Calculated properties

## AgCdAlTe3 (Cm)
r2SCAN+rVV10 and r2SCAN results
position of the strongest infrared absorption band: 242 cm-1
intensity of the strongest infrared line: 324 km/mol
total integrated IR intensity: 1083 km/mol
highest LO frequency of the IR-active modes: 346 cm-1